Computed values

Within r2SCAN+rVV10, the ligand transfer O* + BBr3 → O-BBr2* + Br*, which hands Br to a top Hf atom (originally bonded to 6 O) on bare monoclinic HfO2(-111) (1.31 nm² cell) is found to have a Bader charge of the reacting Hf atom in the activated complex of 2.69 e, a Bader charge of the reacting O atom in the activated complex of -1.56 e, a Bader charge of the reacting B atom in the activated complex of 1.97 e and a Bader charge of the reacting Br atom in the activated complex of -0.66 e.
Within r2SCAN on HSE06 geometries, Ti on Hf's site next to Y on Hf's site in HfSiO4 (I41/amd) (charge 0, spin 1/2, about C1 symmetry, nucleus: Hf with 8 O at 2.08 to 2.69 Å, 4.74 Å from the atom with the most spin) is found to have a site spin magnetisation (Voronoi-cell integration) of 0.000 electrons.
V_O with NH added, near the amorphous SiO2/amorphous InGaZnO4 interface (distance from interface 1 into the amorphous SiO2: 1.6 Å) was studied in TASK (remark: one site in one model; shallow levels aren't counted), where its Fermi-level-independent charge state in the band gap of amorphous InGaZnO4 equals 0.00 e.
The band of the bend of NH bonded to two Si (mixed with the antisymmetric Si-N stretch of NH bonded to two Si; 5 modes per cell) at the reacting site after the step N-H* + HfCl4 → N-HfCl3* + HCl on NH2/NH-terminated β-Si3N4(10-10) (4.5 NH2 nm⁻², 4.5 NH nm⁻²) (cell covering 1.3 square nanometres) was studied in PBEsol (remark: such values missed their lab check in r2SCAN+rVV10; the product may have lower forms), where its intensity-weighted band center in the harmonic approximation equals 1133 cm-1.
Within PBEsol (partly with r2SCAN force constants) + T-matrix, a K-on-In substitution in zinc-blende InP (F-43m) (relaxed off-site K configuration, -2 charge state) (remark: not checked against measurements; the defect's scattering is probably a little low; a charged defect's resonance can depend on the cell's size) is found to have a lowest frequency of resonant phonon scattering, identified from phase shifts, sharp or broad of 1.3 THz.
Within PBE0-D3(BJ)/SMD//B3LYP-D4, the Si–H bond-breaking reaction of Si(SiH3)3–H, a cluster model for Si, with F⁻(aq) (cluster-continuum, 1 added explicit waters, etchant at 1 M, addition–elimination via an adduct) (remark: this method missed its lab check; with so few waters the barrier may be far off) is found to have a Gibbs free energy barrier at 25 °C (largest rise from the reactants or any preceding minimum) of 80.1 kJ mol⁻¹ and a per-bond log10 TST rate (rate in s⁻¹) for 1 M etchant at T = 25 °C of -1.2.
gaseous CF2Cl (name: chlorodifluoromethyl radical) was studied in G0W0@ωB97X-D3(BJ)//ωB97X-D3(BJ) (remark: not checked against measurements), where its BE of occupied level 13 (levels counted from the highest, degeneracies grouped) equals 22.9 eV, its BE of occupied level 14 (levels counted from the highest, degeneracies grouped) equals 27.6 eV, its BE of occupied level 15 (levels counted from the highest, degeneracies grouped) equals 38.9 eV and its BE of occupied level 16 (levels counted from the highest, degeneracies grouped) equals 40.6 eV.
the gas-phase dissociative electron attachment e⁻ + ScCp2Br → ScCp2⁻ + Br was studied in B2GP-PLYP-D3(BJ)//ωB97X-D3(BJ) (remark: not checked against measurements; a ground state's spin is unsure), where its thermochemical reaction threshold ΔE(0 K) equals 4.62 eV.
A C atom (bonded to H, 2 C and Hf; one of 5 alike) of intact adsorbed HfCp(NMe2)3 on (2×2)-O_hcp/Ru(0001) at θ_O = 0.25 (0.99 nm⁻² coverage) was studied in r2SCAN ΔSCF on r2SCAN+rVV10 geometries (remark: not checked against measurements), where its core-level C 1s binding-energy shift (relative to C bonded to H, 2 C and Hf in gaseous HfCp(NMe2)3, after adding the adsorbate-free surface's work function) equals -0.13 eV.
Within PW6B95-D3(BJ)//ωB97X-D3(BJ), the gas-phase ligand exchange AlH2Cl + SiH4 → AlH3 + SiH3Cl (remark: not checked against measurements; the saddle lies below the separated products) is found to have a Δ‡H at 298 K (singlet PES, referenced to separated reactants) of 68.6 kJ mol⁻¹.
Within transition-state theory with Eckart tunneling on CCSD(T)//ωB97X-D3(BJ), the homogeneous gas-phase protolytic reaction between SiCl3CH3 and HCl producing SiCl4 and CH4 (remark: the same calculation in ωB97M-V missed its lab check on rates) is found to have a log10 of the high-pressure-limit rate constant (cm³ molecule⁻¹ s⁻¹) at 100 °C of -45.4, a log10 of the high-pressure-limit rate constant (cm³ molecule⁻¹ s⁻¹) at 200 °C of -38.7, a log10 of the high-pressure-limit rate constant (cm³ molecule⁻¹ s⁻¹) at 300 °C of -34.2 and a log10 of the high-pressure-limit rate constant (cm³ molecule⁻¹ s⁻¹) at 400 °C of -31.1.
Within HSE06 (partly with r2SCAN force constants) + T-matrix and Boltzmann transport, interstitial C in wurtzite ZnO (P63mc) (charge +1, 1 unpaired electron, no free-carrier scattering, 1e20 defects/cm³) (remark: the same calculation in r2SCAN missed its lab check on dopants that give free carriers; the defect's scattering is probably a little low; leaves out scattering by the defect's spin or reorientation; from a small supercell, whose images affect the defect strongly; rough, as an atom is too loosely held to be harmonic) is found to have a phonon thermal conductivity normal to the c-axis at 300 K of 35.0 W/(m K) and a lattice thermal conductivity along the c axis at 300 K of 35.1 W/(m K).